DFT results

* MgAu$_{3}$In$_{5}$ [C2/c, No. 15]: r2SCAN volume 23 Å3/atom
* Rh$_{2}$AgSn [Fm$\bar{3}$m, No. 225]: r2SCAN volume 16 Å3/atom
* YAlSe3 [Cm]: r2SCAN+rVV10 volume 28 Å3/atom
* SrCu(SeO$_{4}$)$_{2}$ [P$\bar{1}$, No. 2]: r2SCAN volume 13 Å3/atom